## gaseous VI3⁺, doublet, cation of: vanadium triiodide
ωB97X-D3(BJ) results
V-I distance (center to ligand): 2.385 Å
smallest I-V-I angle: 118 degrees
largest I-V-I angle: 119 degrees

## gaseous VI2
PBE0-D3(BJ) results
V-I distance (centre to ligand): 2.551 Å
intrinsic atomic orbital charge on the central V: 0.95 e
Bader charge on the central V: 1.19 e